Computed values

r2SCAN+rVV10 gives adsorbed ZrCl4 on unpassivated Ge(100) with a p(2×2) buckled-dimer reconstruction (non-dissociative adsorption, θ = 0.78 nm⁻²) a shortest Zr_ads–Ge_surf bond distance of 2.74 Å, a shortest Cl_ads–Ge_surf bond distance of 2.50 Å and a largest Δr(Zr–Cl) upon adsorption of 0.189 Å.